{"compound": "hexagonal La2O3", "system": "aluminum–zirconium complex (Al_La–Zr_La), charge 0, spin 1/2, about Cs symmetry, nucleus: La with 7 O at 2.39 to 2.74 Å, 3.54 Å from the atom with the most spin, mean of 2 alike", "method": "HSE06 hybrid DFT", "remark": "hardly checked against measurements for such a metal; this charge is never the stable one; the isotropic part lacks core polarization", "isotropic ¹³⁹La hyperfine coupling a [MHz]": -0.12, "axial ¹³⁹La hyperfine coupling b (A∥ = a + 2b) [MHz]": 3.66}